Crystal; Symmetry; Case; Functional; d_min(Na–N), q = +1 [Å]; Δr(Na) from the lattice site, q = +1 [Å]; d_min(Na–N), q = 0 [Å]; Δr(Na) from the lattice site, q = 0 [Å]; d_min(Na–N), q = -1 [Å]; Δr(Na) from the lattice site, q = -1 [Å]
Al7BN8; Cm; Na_B center, ordered alloy; HSE; 2.25; 0.22; 2.21; 0.16; 2.22; 0.15